| crystal | space group | system | functional | remark | result |
|---|---|---|---|---|---|
| monoclinic hafnia | P2_1/c | In(Hf) center, charge 0, spin 1/2, about C1 symmetry, nucleus: In with 7 O at 2.09 to 2.49 Å, part of the defect, 2.49 Å from the atom with the most spin | PBEsol on HSE06 geometries | a lower, rearranged state exists | NQCC of ¹¹⁵In 151 MHz; site spin magnetisation (Voronoi-cell integration) 0.003 electrons |
| iridium | Fm-3m | defect pair of aluminum and off-center oxygen, each replacing one iridium atom,, 108-atom host supercell | RPBE on rescaled r²SCAN geometries | the same calculation in r2SCAN missed its lab check on indium's pairs in Cu and Ag; may include binding to the vacancy beside O | E_b of the most stable configuration found (E_b > 0 for attraction) 0.867 eV |
| a-Ta2O5 with a surface OH coverage of 4.7 per nm² | - | reaction [C2H5O]* + Ru(tmm)(CO)3 → [C2H5O]Ru(tmm)(CO)2* + CO (Ru(tmm)(CO)3 = tricarbonyl(trimethylenemethane)ruthenium) at a full inhibitor layer of ethanol (bound by EtOH + OH* → C2H5O* + H2O; 4.7 per nm²), less one molecule per cell,, supercell area of 1.27 nm² | HSE06-D3(BJ)//r²SCAN+rVV10 | not checked against measurements; an unconfirmed saddle; one patch of a glass that a learned potential made; the slab has a lower form | E_TS − E(separated reactants) 1.27 eV; activation energy from the adsorbed state 1.98 eV |
| near-interface interstitial H atom in the Al2O3-on-GaN(0001) stack | - | amorphous Al2O3 side of interface 2, 2.0 Å in, GaN N face (000-1), bonds to 1 O when q = +1, to 2 Al when q = -1 | HISS | one site in one model; one charge is only metastable; the same calculation in HSE06 missed its lab check | thermodynamic charge-state transition energy (+1/0) from the valence band top of GaN 4.64 eV |
| gaseous SiH(py) | - | name: hydrido(pyridine)silicon | ωB97M-V//ωB97X-D3(BJ) | not checked against measurements; spin-contaminated | adiabatic electron affinity 0.73 eV |
| an extra Na atom in borophosphosilicate glass with three B and two P to 14 Si | - | Fermi level at mid-gap | r²SCAN+rVV10 on r²SCAN geometries | not checked against measurements; the glass is a bond-switching model | thermodynamically stable charge state 1 e |
| the aqueous cleavage of the Si-O bond of SiF2-O in the ring SiF2O(SiH2O)2 (a cluster model of strained SiO2) by acid hydrolysis with H3O⁺ | - | 3 further explicit waters, etchant at 1 mol/L, associative path | r²SCAN-D4/SMD//B3LYP-D4 | this method missed its lab check; probably too high, as the hydronium must stay beside the bond | ΔG‡(25 °C, largest rise from reactants or any earlier minimum) 69.7 kJ/mol; log10 of the per-bond transition state theory rate in s⁻¹ at 25 °C in 1 M etchant 0.6 |
| bare W(110) facet | - | reaction BCl3 → BCl2* + Cl* (dissociative adsorption), surface supercell of 1.13 nm² | r²SCAN+rVV10 | not checked against measurements | E_ads before reaction (negative = bound) -2.35 eV; energy change on going from the separated reactants to the product -3.27 eV; best-site reaction energy, separated reactants to product (best of the sites found) -3.43 eV |
| cleavage of the Si-H bond in Si(OH)2F-H by aqueous F⁻ | - | extra explicit waters: 3, etchant: 1 M, mechanism: associative | DLPNO-CCSD(T)/CBS//B3LYP-D4 plus ωB97M-V/SMD solvation | this method missed its lab check | ΔG‡(25 °C, largest rise from reactants or any earlier minimum) 82.6 kJ/mol; log10 of the per-bond transition state theory rate in s⁻¹ at 25 °C in 1 M etchant -1.7 |
| hexafluorobutadiene adsorbed on bare NiAl(110) | - | coverage 1.08 per nm², reacted: split into 2 × F (on Al) and C4F4 (on Al and Ni), 2 C-F bonds opened | rev-vdW-DF2 | the same calculation in r2SCAN+rVV10 missed its lab check; other products may be lower | reactive chemisorption energy, gas-phase reference (negative = exothermic) -3.86 eV |
| Ta(NH2)(HF)F4* on the N-terminated ε-TaN(10-11) surface | - | - | rev-vdW-DF2 | some starts fell apart, so it may be short-lived | net QTAIM charge on the adsorbate -0.76 e; change in work function due to adsorption of one adsorbate per 1.12 nm² 0.83 eV; highest harmonic wavenumber of the adsorbate 3432 cm^-1 |
| OH-terminated α-Al2O3(0001) with 15.3 bridging OH nm⁻² | - | band of the bend of OH bonded to two Al (the 3rd highest in wavenumber of 3 such; one mode per cell) at the reacting site before the step O-H* + MoCl5 → O-MoCl4* + HCl, simulation cell of 1.4 nm² | rev-vdW-DF2 | such values missed their lab check in r2SCAN+rVV10; less sure, as it couples to atoms that were held | ω_harm 748 cm^-1 |